DFT results

With HSE06 hybrid DFT, we obtain for an aluminum monovacancy (V(Al)) in theta-alumina (C2/m, no. 12) (spin-1 center with charge -1, at the aluminum site with 4 oxygen neighbors on average 1.77 Å away, symmetry close to C_2h) a net spin on all the Al atoms of -0.02 electrons and a net spin on all the O atoms of 2.02 electrons.
With HSE06 hybrid DFT, we obtain for a carbon interstitial (Cᵢ) in aluminum nitride (AlN) (charge state +3, total spin 1/2, approximate point group C3v) (remark: this charge is never the stable one; a lower, rearranged state exists) a net spin on all the Al atoms of 0.11 electrons, a net spin on all the C atoms of 0.52 electrons and a net spin on all the N atoms of 0.38 electrons.